First-principles data

Calculations on an unsupported (111) nanosheet comprising 8 cationic layers of orthorhombic Pca21-HfO2 (polar axis ∥ c, double-sided H2O adsorption at 4 per 45 Å² per face) with r2SCAN+rVV10 (remark: this method missed its lab check; includes the effect of the field from its faces' net charge) yield a reaction energy per H2O taken up by the bare film (negative if exothermic) of -1.338 eV.
Calculations on a free-standing (011) film of 8 cation layers cut from polar orthorhombic (Pca21) ZrO2 (polar axis c, with 1 × (OH⁻ added on the positive face and H⁺ added on the negative face) per 38 Å² cell) with one-shot HSE06 on r2SCAN+rVV10 orbitals and geometries (remark: not checked against measurements; rough, as the bare film leaves this phase) yield a reaction energy ΔE per +/− charge pair deposited on the surfaces of the adsorbate-free slab, with H2O as reactant (negative if downhill) of -0.577 eV.
With LDA on r2SCAN+rVV10 geometries, we obtain for an unsupported (010) nanosheet comprising 2 cationic layers of orthorhombic Pca21-Hf0.5Zr0.5O2 (P ∥ c, alt. Hf/Zr planes, O swapped for 2 F on both sides, 2× per side per 27 Å²) (remark: not checked against measurements; it may have no barrier to the lower form; rough, as the bare film leaves this phase; only metastable) a ΔE per O → 2 F exchange vs. the bare slab (HF in, H2O out, negative if favorable) of -2.286 eV.